Calculated properties

crystal  space group  system  method  remark  result
BaSr4Ca  P4/mmm  -  PBEsol  -  c33 16.42 GPa; c44 14.12 GPa; polycrystalline Poisson's ratio ν (Hill average) 0.284
CoMoAs2  P63/mmc  -  PBEsol  -  bulk modulus 195 GPa
Pt2B  -  (010) film, about 8 Å thick, with Pd for the outermost Pt  TM  -  WF 4.50 eV
NbPt8  I4/mmm  (001) slab, 7.8 Å film  r2SCAN+SOC  -  density of states within about 0.2 eV of the Fermi energy 0.981 states/eV per atom
La2AuZnSi2  P-6m2  Vac_La (q = 0) center, 24-atom cell  PBEsol  -  density of states within about 0.4 eV of the Fermi energy 0.524 states/eV per atom
RbMnO4  Pnma  (001) slab, 7.6 Å film  r2SCAN+SOC  -  VBM depth below vacuum 7.79 eV
Y3Si4  Cmcm  neutral Ne interstitial, 28-atom cell, Si-rich  PET-MAD-S 1.6 (machine-learned potential)  -  energy of formation 3.06 eV
ordered Sn0.375Ge0.5625Si0.0625  Cm  Vac_Sn (q = 0) center (site 6 of 6), 32-atom cell  r2SCAN  -  maximum displacement of a host atom from its unrelaxed position 2.420 Å
V5Pd  C2/m  (100) surface, 4.4 Å film  r2SCAN  doubtful  surface energy 2.63 J m-2
W2Ru3Ir3  Pm  Vac_Ir (q = 0) center (site 2 of 3), 32-atom cell  SOGGA11  -  density of states within about 0.4 eV of the Fermi energy 0.641 states/eV per atom
Ti3Rh2Pt2  C2/m  (001) slab, 6.3 Å film  r2SCAN  -  surface energy 2.04 J m-2
Ti6PdAu  Pm-3  -  LDA  -  density of states within about 0.4 eV of the Fermi energy 1.272 states/eV per atom
Ti4C3Ge  P63/mmc  -  PBEsol  -  density of states within about 0.4 eV of the Fermi energy 0.275 states/eV per atom
NbMo5  C2/m  Hf_Nb center, 1 in 6  r2SCAN  -  unit-cell edge length a 9.518 Å; unit cell dimension b 4.502 Å; length of lattice vector c 5.491 Å; mean dopant-site bond length (CN = 8) 2.793 Å; relative change in volume per atom 0.408 %
KGaH2  Cmcm  (001) surface, 4.5 Å film  r2SCAN  -  surface energy 0.43 J m-2
TiMoC  R3m  -  PBEsol  doubtful: the cell is unstable against strain in DFT  c11 350.9 GPa; c12 112.2 GPa; c13 165.4 GPa; c33 313.4 GPa; c44 -40.33 GPa